## alpha-aluminum oxide, F_O–Mg_Al, charge +1, spin 1/2, about C1 symmetry, nucleus: Al with 6 O at 1.83 to 1.98 Å, 1.88 Å from the atom with the most spin
r2SCAN on HSE06 geometries results
remark: HSE06, which gave the structure, may spread the hole too far; the isotropic part lacks core polarization
isotropic ²⁷Al hyperfine coupling a: -18.6 MHz
axial ²⁷Al hyperfine coupling b (A∥ = a + 2b): 0.50 MHz

## wurtzite aluminum nitride (P6_3mc, hexagonal), Mg_Al–V_Al, charge 0, spin 1, about Cs symmetry, nucleus: Al with 4 N at 1.87 to 1.88 Å, 3.81 Å from the atom with the most spin, mean of 2 alike
r2SCAN on HSE06 geometries results
remark: the ground state is unsure; may be spin-contaminated; the isotropic part lacks core polarization
isotropic ²⁷Al hyperfine coupling a: -14.6 MHz
axial ²⁷Al hyperfine coupling b (A∥ = a + 2b): 0.54 MHz